DFT results

According to HISS, the scandium thallium indium telluride Sc₃Tl₂InTe₆ in C2/m has a theoretical smallest direct gap of 0.992 eV.

According to GFN1-xTB (tight binding), Al₄AsInP₄ in R3m has a lowest optical phonon at the zone centre (negative if imaginary) of 40.38 cm⁻¹.

At the PET-OMat-S (machine-learned potential) level, the tantalum rhodium silicide Ta₂RhSi₂ in P4/mbm (remark: doubtful: it relaxed to a cell whose proportions differ from the given one's by over 8%) shows a formation energy of -0.6 eV per atom.

According to DFT-HSE06, ordered InAs₀.₇₅Sb₀.₂₅ in Pmm2 has a volume of 30 Å³ per atom.

According to LAK, GaAl3N3As in R3m has a volume of 13 Å³ per atom.

According to DFT-r2SCAN, the zirconium vanadium boride ZrV₃B₈ in P6/mmm has a resistivity at 300 K of 11 μΩ cm.

At the DFT-HSE06 level, AlB2-type niobium diboride shows a density of states within about 0.4 eV of the Fermi level of 0.289 states/eV per atom.

According to optB88-vdW, TiWS2Te2 in P-6m2 has a formation energy of -0.7 eV per atom.

At the PBEsol on HSE06 bands + spin-orbit coupling level, AlAsInP in R3m ((0001)-plane biaxial strain: +2%) (remark: doubtful) shows a hole mobility at 300 K (normal to the strained plane) of 277.1 cm²/(V s).

At the DFT-PBEsol level, CdHgSeTe in Pm (+1.6% uniaxial deformation along [001]) shows a volume of 31 Å³ per atom.

According to PET-OMAD-S (machine-learned potential), ordered KSe₀.₂₅S₀.₇₅ in P3m1 has a volume of 30 Å³ per atom.

Experiment gives NbAl3 (I4/mmm) a = 3.845, c = 8.601 Å (D0_22). Experiment gives NbAl3 (tetragonal, I4/mmm) a density of 4.46 g/cm³ (theoretical density). At the DFT-r2SCAN level, D022 niobium trialuminide in I4/mmm shows a lattice constant a of 3.830 Å, a lattice constant c of 8.570 Å, a density of 4.592 g/cm³ and a mean distance to the nearest neighbour of 2.709 Å.